Simulation summary

Formula	Case	Theory	Remark	Result
gas-phase silylation Si(CH3)3(N(CH3)2) + Si2H6 → CH3Si(CH3)2SiH3 + SiH3N(CH3)2	-	ωB97M-V//ωB97X-D3(BJ)	not checked against measurements	activation enthalpy at 298 K (from separated reactants, singlet path) 170.6 kJ/mol
gas-phase reaction AlH2(MeCp) → AlH + cyclo[C(CH3)CHCH2CHCH]	-	ωB97M(2)//PBE0-D3(BJ)	the same calculation in ωB97M-V missed its lab check on main-group barriers; a bond opens before this saddle, over an unknown barrier	activation enthalpy at 298 K (one step) 213.6 kJ/mol
gas-phase reaction SiCl3(OiPr) → SiHCl3 + Me2CO	-	r2SCAN-D4//PBE0-D3(BJ)	not checked against measurements	activation enthalpy at 298 K (one step) 271.3 kJ/mol
gas-phase reaction Ni(MeCp)2 + NH3 → Ni(MeCp)(NH2) + MeCpH	-	PBE0-D3(BJ)	not checked against measurements; the barrier from the reactants' complex may be much higher	activation enthalpy at 298 K (one step, from separated reactants) 119.9 kJ/mol; activation entropy at 298 K and 1 bar (one step, from separated reactants) -152 J/(mol K)
the gas-phase reaction RuO4 + HOSiH2OSiH2OH → RuO3(OSiH2OSiH2OH)(OH)	second reactant: a molecular model of a pair of neighbouring silanols; surface modeled: silica	CCSD(T)//ωB97X-D3(BJ)	not checked against measurements; a proton relay through the neighboring OH wasn't searched, and can be far lower	activation enthalpy at 298 K (from separated reactants, singlet path) 102.7 kJ/mol
gas-phase reaction cyclo[C(CH3)(SiI3)CHCHCHCH] → cyclo[C(CH2)CHCHCHCH] + SiHI3	-	CCSD(T)//PBE0-D3(BJ)	the same calculation in ωB97M-V missed its lab check on main-group barriers	activation enthalpy at 298 K (one step) 323.7 kJ/mol
gas-phase reaction SeH(NHtBu) → Se + tBuNH2	-	CCSD(T)//PBE0-D3(BJ)	not checked against measurements; the products need a change of spin	activation enthalpy at 298 K (one step) 138.4 kJ/mol
the gas-phase reaction AlMe2(OiPr) + HF → AlMe2F + iPrOH	-	PBE0-D3(BJ)	not checked against measurements; the reactants first form a complex; the barrier from the reactants' complex may be much higher	activation enthalpy at 298 K (one step, from separated reactants) -42.4 kJ/mol; activation entropy at 298 K and 1 bar (one step, from separated reactants) -143 J/(mol K)